| Formula | Symmetry | Functional | Remark | Energy of mixing from LaAlO3 and LaScO3 in the R-3c structure [meV/atom] |
|---|---|---|---|---|
| rhombohedral La₂ScAlO₆ | R3̄ | optB88-vdW | doubtful: the cell and its end members may not have kept one structure | 7.266 |